{"formula": "near-interfacial P atom occupying one Si site in a stack of SiO2 on the polar planes of 4H-SiC", "case": "0.8 Å from the SiO2/4H-SiC(0001) Si-face interface (interface 1), on the 4H-SiC side", "xc": "HSE", "remark": "one site in one model; a metastable level; this method missed its lab check", "position of the 0/-1 charge transition level relative to the valence-band maximum of 4H-SiC [eV]": 2.45}